a mean-field microkinetic model on rev-vdW-DF2 (worse than guessing on published processes) predicts that thermal ALD of RuAl on Al/Ru-terminated RuAl(110) from [RuCl2(CO)3]2, then AlH3(N(CH3)3) (doses: 10 Pa for 2 s then 100 Pa for 10 s, with 5 s purges) (remark: this model missed its lab check; growth from the precursor alone may be false; the model has no sink for the precursor's carbon, so any that stays limits growth; some by-products' volatility is assumed; by-products leave only because the model's crowding weakens their binding; unlimited, CVD-like growth from an endless supply of gas, off the film's composition, with solid C favoured; the amount may depend on the film's assumed reach; the co-reactant alone keeps depositing its own metal) has a net GPC (Al, 300 °C) of 1.2e+07 atoms/nm², a net GPC (Ru, 300 °C) of 49 atoms/nm², a net GPC (Al, 400 °C) of 1.1e+07 atoms/nm² and a net GPC (Ru, 400 °C) of 54 atoms/nm².
transition-state theory on PBEsol with r²SCAN+rVV10's prefactor gives a lone H adatom on bare anatase TiO₂(101) (remark: the same calculation in r2SCAN+rVV10 missed its lab check on barriers) a single-path hopping rate in the second most favourable direction at 25 °C of 8.2e-05 s⁻¹, a single-path hopping rate in the second most favourable direction at 100 °C of 0.23 s⁻¹, a single-path hopping rate in the second most favourable direction at 250 °C of 1900 s⁻¹ and a single-path hopping rate in the second most favourable direction at 400 °C of 290000 s⁻¹.
RPBE predicts that an ordered alloy with Ca on 1 of 16 Ru sites in Ru (P63/mmc) (neutral Ru15Ca cell of symmetry P-6m2, in tension along [0001], other stresses relaxed) has a true tensile stress σ at ε = 15% of 25.1 GPa, a true tensile stress σ at ε = 17.5% of 25.0 GPa and a true tensile stress σ at ε = 20% of 24.4 GPa.
rev-vdW-DF2 on r²SCAN+rVV10 geometries predicts that the reaction Si-C + HCl → Si-Cl + H-C of one molecule with one Si-C bond in hydrogenated a-SiC containing 42 atom % H (Si₄₀C₄₄H₆₀ supercell) (attack at Si in 4-fold C coordination, breaking a typical 1.88 Å bond to C, which has 2 H and 2 Si nearest neighbors and bond angles of 107°, 108° and 111° with that bond) (remark: not checked against measurements; the glass is a bond-switching model) has a pre-reaction complex (PRC) formation energy from the free gas molecule and the empty glass host of -0.30 eV.
rev-vdW-DF2 predicts that a bilayer of H-MoSTe (S-Mo-Te from the bottom) midway between AbA BaB and AbA CbC stacking (stacking sequence read from the bottom up, capital letters denote anions) (remark: not checked against measurements; rough, as the gap is nearly or fully closed; sensitive to the choice of valence shells) has a relative energy with respect to AbA BaB stacking of 27.67 meV per unit cell and an interlayer spacing d (between the facing atomic planes) of 3.344 Å.
r²SCAN on HSE06 geometries gives Zr_{Al}–Ge_{Al} in wurtzite aluminium nitride (P6₃mc) (charge -1, spin 1/2, about Cs symmetry, nucleus: N with 3 Al at 1.85 to 1.89 Å and 1 Zr at 2.14 Å, 2.14 Å from the atom with the most spin, mean of 2 alike) (remark: in a test radical the isotropic part was over 25% off the all-electron value) a ¹⁴N isotropic hyperfine coupling constant of 2.23 MHz and an axial part b of the ¹⁴N hyperfine interaction (A∥ = a_iso + 2b) of 1.51 MHz.
HSE06 hybrid DFT predicts that Cᵢ–Ti_{Si} in 4H-carborundum (4H polytype, charge -1, spin 1/2, on the quasi-cubic site of Si, about Cs symmetry, nucleus: Si with 4 C at 1.71 to 1.87 Å, 1.71 Å from the atom with the most spin) (remark: the isotropic part lacks core polarization) has a smallest-magnitude principal value of the ²⁹Si hyperfine tensor of 24.3 MHz, an intermediate-magnitude principal value of the ²⁹Si hyperfine tensor of 24.4 MHz and a ²⁹Si A-tensor eigenvalue of greatest magnitude of 26.3 MHz.
r2SCAN meta-GGA predicts that a Zn atom (bonded to 3 O and 1 H; to 4 O without the defect; 1.65 Å from the defect) at an O vacancy holding two H (charge +2; as one H on metal and a hydroxyl; the missing O was bonded to 2 Ga and 1 Zn; nearest metals Zn at 1.7 Å, Ga at 1.8 Å, Ga at 3.1 Å, Ga at 3.3 Å and Ga at 3.3 Å) in amorphous Ga-Zn oxide (Ga:Zn = 2:1) (remark: not checked against measurements; a learned potential made the glass; includes a lasting rearrangement of the glass; without the cell's charged background, about 0.2 eV higher per unit of positive charge; with the core hole its sign may differ) has an initial-state contribution to the Zn 1s binding energy shift from the average over Zn atoms in the defect-free film of 0.39 eV and an initial-state contribution to the Zn 1s binding energy shift, referenced to the same atom with no defect present of 0.46 eV.
DFT (PBEsol) gives O diffusion along the coincidence interface of Cu(111) with O-terminated α-quartz SiO2(0001) (domain-matched at 4:1 surface unit cells, 0° twist, SiO₂ carrying strains of 2.8% and 2.8%) (remark: the same calculation in r2SCAN missed its lab check; an idealized interface; may depend on the cell's width) an O interstitial migration barrier along [12̄1] of 1.17 eV.
DD-r²SCAN gives F on O's site next to a vacancy of O in ZrSiO4 (I41/amd) (in its lowest form at each charge) (remark: not checked against measurements) a relaxation volume (charge state +3, electron reservoir at the VBM) of 5.1 Å3, a relaxation volume for q = +3, EF at the CBM of 18.0 Å3, a biaxial strain coefficient of the formation energy ((001) plane, tensile strain positive) in charge state +3, Fermi energy at the valence-band maximum of -111 meV/%, a dE_f/dε for uniaxial stress ∥ [100] (ε > 0 in tension, q = +3, EF = E_VBM, min. over orientations) of -91 meV/% and a max ∂E_form/∂ε for [100] uniaxial stress, tension positive, maximum taken over orientations, charge state q = +3, εF = VBM of -14 meV/%.
LAK on r²SCAN geometries predicts that an In atom (bonded to 6 O; 3.81 Å from the defect) at an O vacancy holding one H (charge +1; as H on metal; the missing O was bonded to 2 In and 2 Zn; nearest metals Zn at 1.9 Å, In at 2.2 Å, In at 2.3 Å, Zn at 2.7 Å and In at 3.8 Å) in amorphous In-Zn oxide (In:Zn = 5:1) (remark: such values missed their lab check, which had only other elements; a learned potential made the glass; the sign means little, as η is near 1) has a ¹¹⁵In quadrupolar coupling constant C_Q of -182 MHz.
harmonic transition-state theory on rev-vdW-DF2 gives the reaction MoO(Cp)* → MoO* + (Cp)* on Mo(321) (remark: this method missed its lab check on barriers; an adsorbate's ring lies on the surface, and has nearly left its metal) a lg(k_fwd/s⁻¹) at 200 °C of 8.1, a lg(k_fwd/s⁻¹) at 300 °C of 8.9 and a lg(k_fwd/s⁻¹) at 400 °C of 9.5.
r2SCAN meta-GGA predicts that S on Ti's site at the top of the slip by 1/3[-12-10] on (10-10) in Ti (P63/mmc) (remark: this method probably overstates the magnetism) has a m_S at the fault-plane nearest site of 0.04 μB and a magnetic moment of S far from the fault of 0.00 μB.
ωB97M-V//r²SCAN+rVV10 gives the ligand transfer F* + AlCl(CH3)2 → CH3* + AlFCl(CH3), which hands CH3 to a top Zn atom (originally bonded to 5 F) on (110) surface of ZnF₂ (1.65 nm^2 surface supercell) (remark: not checked against measurements) a relative energy of the most stable bound configuration found, referenced to the separated reactants of -2.54 eV and a reaction energy from the most strongly bound state found to the separated products of 2.91 eV.
r²SCAN ΔSCF gives an In atom (with a share of the trapped electrons; neighbours O at 2.12, 2.14, 2.14, 2.15 and 2.40 Å; nearest metal Ga at 2.68 Å; 2.22 Å from the defect) at an O vacancy (charge 0; the missing O was bonded to 1 In and 2 Ga; nearest metals Ga at 1.2 Å, In at 2.2 Å, Ga at 2.6 Å, Ga at 2.8 Å and Ga at 3.5 Å) in amorphous In-Ga oxide (In:Ga = 1:2) (remark: not checked against measurements; a learned potential made the glass) a ΔBE(In 3d) relative to the In mean in the defect-free film of -0.86 eV.
DFT (PBEsol) gives a single Rh adatom at an A step (with a square microfacet) of Hf(0001) a step attachment energy at the ascending step edge, relative to the terrace (negative if bound to the step) of -0.775 eV.
r2SCAN meta-GGA predicts that Si at the Σ13 (431)[-111] symmetric tilt grain boundary in bcc W (one solute atom per 1.02 nm²) (remark: this method missed its lab check) has a minimum segregation energy over all sites, relative to a substitutional site in bulk W (negative if bound) of -1.21 eV.
HSE06 on r²SCAN+rVV10 geometries predicts that (Sc, V) co-doped monoclinic ZrO₂ (P21/c) with 6.25% Sc and 6.25% V on the cation sites (fully relaxed, single Zr₂₈Sc₂V₂O₆₄ SQS) (remark: not checked against measurements) has a calculated bandgap (counting any defect levels) of 3.32 eV.
rev-vdW-DF2//r²SCAN+rVV10 predicts that the etch step *NH2 + *NH → *N + NH3(g) (NH3 forming from NH2 and a neighbouring NH; once the site has reacted with 3 HCl) on (100)-oriented ZrN with a clean surface (1.36 nm^2 surface supercell) (remark: not checked against measurements; a higher saddle may lie on the way; its electronic state is in doubt; the initial surface may have a lower form; the saddle covers only a later part of the step) has an activation energy of 0.43 eV and an overall activation barrier including product desorption (maximum energy increase from any state to a subsequent one) of 1.29 eV.
r²SCAN on r²SCAN+rVV10 geometries predicts that 2H-WSe₂ (space group P63/mmc) doped with 2.0×10²¹ cm⁻³ vanadium occupying 12.5% of the tungsten sites (bulk layered host at its undoped r2SCAN+rVV10 lattice constants, regularly spaced neutral dopants, without spin-orbit effects) (remark: the same calculation in HSE06 missed its lab check) has a m_opt,c of the pristine host under rigid-band hole doping to the same carrier concentration of 1.45 mₑ and an optical mass for E ⊥ c in the rigid-band model of the undoped crystal at matched hole density of 0.760 mₑ.
r2SCAN meta-GGA gives a free-standing (110) slab, 2.39 nm thick, of ScAl (Pm3̄m) (number of atomic layers N = 10) (remark: not checked against measurements) an energy ΔE above the bulk crystalline phase (T = 0 K) of 0.137 eV atom⁻¹ and a surface excess energy based on nominal area at 0 K of 1.36 J/m^2.
harmonic transition-state theory on RPBE//rev-vdW-DF2 gives the reaction Rh(CH2CHCHCH2)(Cp)* → Rh(cyclo[CCHCHCHCH])(CH2CHCHCH2)* + H* on Rh(211) (remark: an adsorbate's ring lies on the surface, and has nearly left its metal) a common logarithm of the rate constant of the back reaction in s⁻¹ per site, at 300 °C and unit coverages of -1.1.
HISS predicts that a Si dangling bond (backed by three O) near the interface of SiO2 on Si(001) (model 4) (3.8 Å into the amorphous SiO2 from interface 1, total charge +1, reaction: Si-H + H on an anion → bare Si + H2) (remark: one path at one site in one model; the bonds that change differ from those named; the reactants have a lower arrangement; the same calculation in HSE06 missed its lab check) has a forward activation energy of 0.60 eV and a ΔE_rxn of -0.29 eV.
transition-state theory with Eckart tunneling on r²SCAN-D4//ωB97X-D3(BJ) gives Ru(CH₂CHCH₂)₂ + CH₃OH → RuH(CH₂CHCH₂)₂(CH₃O) (gas phase, oxidative addition) (remark: the same calculation in ωB97M-V missed its lab check on rates; may be far slower at low pressure) a log₁₀ of the second-order rate constant (cm³ molecule⁻¹ s⁻¹) in the infinite-pressure limit at 100 °C of -15.1, a log₁₀ of the second-order rate constant (cm³ molecule⁻¹ s⁻¹) in the infinite-pressure limit at 200 °C of -15.0, a log₁₀ of the second-order rate constant (cm³ molecule⁻¹ s⁻¹) in the infinite-pressure limit at 300 °C of -14.9 and a log₁₀ of the second-order rate constant (cm³ molecule⁻¹ s⁻¹) in the infinite-pressure limit at 400 °C of -14.8.